When MgPbSnSe3 (space group P3m1) is calculated with PET-MAD-S 1.6 (machine-learned potential), the elastic constant C44 is 36.84 GPa, the Poisson's ratio (Hill average) is 0.284, the longitudinal speed of sound in a polycrystal is 3.767 km/s, the transverse speed of sound in a polycrystal is 2.068 km/s and the elastic Debye temperature is 232.2 K.
We ran SevenNet-0 (machine-learned potential) on the Sr-Mg-Au-In compound SrMgAu$_{2}$In$_{2}$ (space group P$\bar{3}$m1, no. 164) and found that its elastic constant C44 is 8.48 GPa, its Poisson's ratio (Hill average) is 0.431, its longitudinal speed of sound in a polycrystal is 2.697 km/s, its transverse speed of sound in a polycrystal is 0.940 km/s and its elastic Debye temperature is 109.2 K.
We ran PBEsol on the K-Rb-Au compound KRbAu$_{2}$ (space group P4/mmm, no. 123) and found that its elastic constant C44 is 11.91 GPa, its Poisson's ratio (Hill average) is 0.331, its longitudinal speed of sound in a polycrystal is 1.955 km/s, its transverse speed of sound in a polycrystal is 0.982 km/s and its elastic Debye temperature is 104.7 K.
When CaAuCuGe$_{2}$ (calcium gold copper germanide) (space group I$\bar{4}$m2, no. 119) is calculated with PBEsol (remark: doubtful: two programs disagree under PBEsol), the elastic constant C44 is 13.94 GPa.
When NaLi$_{3}$Se$_{2}$ (sodium lithium selenide) (space group P$\bar{4}$m2, no. 115) is calculated with PET-MAD-S 1.6+D3(BJ) (machine-learned potential), the elastic constant C44 is 17.33 GPa, the Poisson's ratio (Hill average) is 0.252, the longitudinal speed of sound in a polycrystal is 4.596 km/s, the transverse speed of sound in a polycrystal is 2.648 km/s and the elastic Debye temperature is 325.7 K.
When P$_{2}$Se$_{3}$ (space group P$\bar{3}$m1, no. 164) is calculated with LDA, the elastic constant C44 is 12.93 GPa and the Poisson's ratio (Hill average) is 0.268.
We ran MACE-MPA-0 (machine-learned potential) on In$_{4}$GaP$_{3}$As$_{2}$ (space group R3m, no. 160) and found that its elastic constant C44 is 22.27 GPa, its Poisson's ratio (Hill average) is 0.314, its Vickers hardness (empirical estimate) is 3.855 GPa, its longitudinal speed of sound in a polycrystal is 4.430 km/s, its transverse speed of sound in a polycrystal is 2.308 km/s and its elastic Debye temperature is 257.1 K.
We ran PET-OMat-S (machine-learned potential) on NaAlSnSe4 (space group I-4) and found that its elastic constant C44 is 13.50 GPa, its Poisson's ratio (Hill average) is 0.277, its longitudinal speed of sound in a polycrystal is 2.860 km/s, its transverse speed of sound in a polycrystal is 1.588 km/s and its elastic Debye temperature is 167.7 K.
We ran PET-OMAD-S (machine-learned potential) on LiScSe$_{2}$ (lithium scandium selenide) (space group P$\bar{3}$m1, no. 164) and found that its elastic constant C44 is 23.76 GPa, its Poisson's ratio (Hill average) is 0.215, its longitudinal speed of sound in a polycrystal is 4.348 km/s, its transverse speed of sound in a polycrystal is 2.619 km/s and its elastic Debye temperature is 318.1 K.
We ran SevenNet-l3i5 (machine-learned potential) on Hf5Cd (space group P4/mmm) and found that its elastic constant C44 is 36.41 GPa, its Poisson's ratio (Hill average) is 0.368, its longitudinal speed of sound in a polycrystal is 3.218 km/s, its transverse speed of sound in a polycrystal is 1.470 km/s and its elastic Debye temperature is 175.2 K.
We ran PET-OMat-S (machine-learned potential) on Al$_{2}$BP$_{2}$As (space group I$\bar{4}$m2, no. 119) and found that its elastic constant C44 is 59.36 GPa, its Poisson's ratio (Hill average) is 0.262, its Vickers hardness (empirical estimate) is 7.937 GPa, its longitudinal speed of sound in a polycrystal is 7.317 km/s, its transverse speed of sound in a polycrystal is 4.157 km/s and its elastic Debye temperature is 521.7 K.
When the Li-Nb-Ir-Tl compound LiNbIrTl (space group F$\bar{4}$3m, no. 216) is calculated with PBEsol, the elastic constant C44 is 82.70 GPa, the Poisson's ratio (Hill average) is 0.342, the longitudinal speed of sound in a polycrystal is 4.346 km/s, the transverse speed of sound in a polycrystal is 2.128 km/s and the elastic Debye temperature is 282.8 K.
When the Ba-Ca-Cu-Al compound BaCaCuAl (space group R3m, no. 160) is calculated with PET-OMat-S (machine-learned potential), the elastic constant C44 is 4.83 GPa, the Poisson's ratio (Hill average) is 0.339, the longitudinal speed of sound in a polycrystal is 2.809 km/s, the transverse speed of sound in a polycrystal is 1.387 km/s and the elastic Debye temperature is 144.1 K.
When the Ti-Pt-Al compound TiPtAl$_{2}$ (space group P4/mmm, no. 123) is calculated with PET-OMat-S (machine-learned potential), the elastic constant C44 is 95.72 GPa, the Poisson's ratio (Hill average) is 0.324, the longitudinal speed of sound in a polycrystal is 5.021 km/s, the transverse speed of sound in a polycrystal is 2.561 km/s and the elastic Debye temperature is 342.6 K.
When the Ti-Rh-Pt-Al compound TiRhPtAl (space group I$\bar{4}$m2, no. 119) is calculated with PET-OMat-S (machine-learned potential), the elastic constant C44 is 75.71 GPa, the Poisson's ratio (Hill average) is 0.338, the longitudinal speed of sound in a polycrystal is 5.145 km/s, the transverse speed of sound in a polycrystal is 2.546 km/s and the elastic Debye temperature is 346.8 K.
When the Mg-Ir-Cu compound Mg$_{4}$IrCu (space group I422, no. 97) is calculated with PET-OMAD-S (machine-learned potential), the elastic constant C44 is 35.81 GPa, the Poisson's ratio (Hill average) is 0.302, the longitudinal speed of sound in a polycrystal is 4.491 km/s, the transverse speed of sound in a polycrystal is 2.391 km/s and the elastic Debye temperature is 304.6 K.